Calculated properties

formula & space group & theory & result \\
\hline
Be2AlCl3F4 & Fmmm & r2SCAN meta-GGA & magnetization M 0.00 μ_B/atom \\
L12 Mn3Rh & Pm-3m & r2SCAN meta-GGA & mass density 7.91 g cm⁻³; crystal binding energy relative to isolated atoms 4.11 eV/atom; DOS at E_F 0.36 per eV per atom \\